(11-20)-oriented Fe1 Ge1 Ni1 surface (P63/mmc, no. 194), 8.0 Å film by optB88-vdW (remark: not the ground state; doubtful: it includes the strain energy of another functional's geometry) → surface energy γ 1.46 J m⁻²